## Ge0.875Si0.125–AlAs heterointerface (substrate: Ge(110))
HSE06 + SOC results
ΔE_v (Ge0.875Si0.125 relative to AlAs): 1.182 eV
calculated E_g(Ge0.875Si0.125): 0.767 eV
calculated E_g(AlAs): 1.967 eV

## ZnO/Mg0.125Zn0.875O on GaN(0001)
HSE06 + SOC results
remark: this method failed a lab check: barrier for holes
ΔE_v (ZnO relative to Mg0.125Zn0.875O): 0.102 eV